With DD-PBE0, we obtain for oxygen vacancy, low-density amorphous InGaZnO4, 5.24 g/cc (number of atoms: 168, sample index: 6) (remark: a learned potential made the glass; not checked against measurements; corrected for the glass's own relaxation) a percolation threshold energy for long-range hopping above the most stable site, charge state +2 of 1.94 eV.